Crystal  System  Method  Remark  Absolute energy difference between the two domains [eV]
substitutional germanium at the Zr site in the 180° polarization domain wall lying on (010) in Pca2_1 ZrO2  tetragonal order parameter of equal sign on both sides, polar layers in registry, charge q = 0, defect at (0, 0, 0) referred to the nonpolar parent cell, 54 Å² of wall per defect  LDA on r2SCAN+rVV10 geometries  not checked against measurements  0.000